Simulation summary

Q: What does HSE give for the point defect Sb_Ga in IGZO (InGaZnO4) (space group P2/m) (with its cations ordered, net spin 0 μB at charge +2 and 1 μB at charge +1) (remark: one charge is never the lowest (negative U); such barriers missed their lab check, and real ones can be far lower)?
A: The classical hole-capture energy barrier from the crossing of the configuration-coordinate curves, initial charge +1 is 0.34 eV.

Q: What does transition-state theory on optB88-vdW//r2SCAN+rVV10 give for the reaction MoF6 → MoF5* + F* at a full inhibitor layer of acetic acid (bound by AcOH → C2H3O2* + ½ H2; 5.6 per nm²) on clean TiN(100) surface (1.78 nm² cell, gas at 10 Pa) (remark: not checked against measurements; each molecule is taken to wait as the bound ion; from a constrained structure, not a true saddle; other bonds change too; the inhibitors move aside, over an unknown barrier; the top may be a constrained point on the way into the layer; with estimated vibrations)?
A: The log10 of the back-reaction rate constant in s⁻¹ at 400 °C is 2.5.

Q: What does a collision-limit estimate on ωB97M-V//PBE0-D3(BJ) give for the gas-phase reaction Fe(OAc)3 → Fe(OAc)2 + OAc (remark: not checked against measurements)?
A: The upper limit of log10 k∞ (k∞ in s⁻¹) at 200 °C is -10.9, the upper limit of log10 k∞ (k∞ in s⁻¹) at 300 °C is -5.6 and the upper limit of log10 k∞ (k∞ in s⁻¹) at 400 °C is -1.9.

Task: estimate the PBEsol (partly with r2SCAN force constants) + T-matrix and Boltzmann transport result for interstitial Li in diamond cubic Si (space group Fd-3m) (charge +1, no free-carrier scattering, 1e20 defects/cm³) (remark: the same calculation in r2SCAN missed its lab check on dopants that give free carriers).
Answer: average phonon-defect scattering rate at 1 THz due to force-constant changes only 0.0095 ns⁻¹, average phonon-defect scattering rate at 1.5 THz due to force-constant changes only 0.055 ns⁻¹, average phonon-defect scattering rate at 2 THz due to force-constant changes only 0.22 ns⁻¹, average phonon-defect scattering rate at 3 THz due to force-constant changes only 5.0 ns⁻¹, average phonon-defect scattering rate at 4 THz due to force-constant changes only 30 ns⁻¹ and average phonon-defect scattering rate at 6 THz due to force-constant changes only 63 ns⁻¹

Task: estimate the optB88-vdW//rev-vdW-DF2 result for SiI3(ads) → SiI2(ads) + I(ads) on C54-TiSi2(131) (Si/Ti termination, a < b < c) (remark: the same calculation in rev-vdW-DF2 missed its lab check; the path may rise further; the barrier may be far too high, as the path may not begin at the reactant's lowest pose; only an estimate, as no saddle converged; further bonds break past the saddle).
Answer: intrinsic activation energy of the surface step, from the adsorbed reactant 0.35 eV

Q: What does HSE give for Al on Ti's site in a stack of amorphous SiO2 between TiN(001) electrodes with 1.7 more O per nm² (in the electrode's outer plane at interface 1, at a site bonded to 5 N, 8.6×10¹³ per cm²) (remark: one site in one model; only its sign was checked against measurements)?
A: The change in electron barrier height, ΔΦB,n (positive = higher EWF) is 0.01 eV.

Task: estimate the HSE06-D3//r2SCAN+rVV10 result for MeCHO adsorbed on amorphous SiO2 with 4.1 OH per nm² (coverage 0.69 per nm², intact) (remark: the same calculation in r2SCAN+rVV10 missed its lab check; one small patch, and a learned potential made the glass; the surface is metastable, as it has a lower form; at best metastable, as a reacted form is lower in r2SCAN+rVV10).
Answer: energy of adsorption, negative when adsorption is favorable -1.01 eV

Q: What does CCSD(T)//ωB97X-D3(BJ) give for the gas-phase ion-pair formation e⁻ + GeH2(CF3) → GeH2⁺ (as loosely held pieces) + CF3⁻ + e⁻ (remark: not checked against measurements)?
A: The thermodynamic threshold (T = 0 K) is 9.21 eV.